OsGa₃ (space group P4₂/mnm, #136), +1.2% biaxial strain in the (001) plane by r²SCAN → a-axis length 6.561 Å, lattice parameter c 6.702 Å, mass per unit volume 9.195 g/cm³, mean nearest-neighbor separation 2.470 Å, shortest center-to-vertex distance in the Os coordination polyhedron 2.462 Å, largest Os–ligand distance in the first coordination shell 2.988 Å